Calculated properties

layered hexagonal (held flat) AlN with Ca on 8.33% of the cation sites and Zr on 8.33% of the cation sites, clamped to the wurtzite phase's (0001) plane at -3% biaxial strain, one quasi-random Al40Ca4Zr4N48 cell by r2SCAN+rVV10 → effective coordination number of N 3.2, mean bond length of N 1.815 Å
Be-Ti codoped zincblende GaN with 16.7% and 16.7% of the cations replaced, respectively, stress-free, one quasi-random Ga32Be8Ti8N48 cell by r2SCAN+rVV10 → effective coordination number of N 3.9, mean bond length of N 1.912 Å
planar-constrained hexagonal h-GaN with 8.33% of the cations replaced by Ca and 4.17% by Nb, stress-free, one quasi-random Ga42Ca4Nb2N48 cell by r2SCAN+rVV10 → effective coordination number of N 3.6, mean bond length of N 1.969 Å
planar-constrained hexagonal h-AlN with 8.33% of the cations replaced by Zn and 8.33% by Zr, clamped to the wurtzite phase's (0001) plane at 0% biaxial strain, one quasi-random Al40Zn4Zr4N48 cell by r2SCAN+rVV10 → effective coordination number of N 3.5, mean bond length of N 1.849 Å